[r2SCAN] AgY2Se [Cmcm, no. 63]: Ag–Ag nearest-neighbor distance = 2.87 Å, first-neighbor distance r(Y–Se) = 2.88 Å